Calculated properties

1. rhombohedral Ge1 Mo6 Nb6 Pb2 Si1 in No. 146: HSE12 volume 16.6 Å3/atom
2. triclinic Se3 V2 in No. 2: PBEsol (remark: not the ground state) volume 17.6 Å3/atom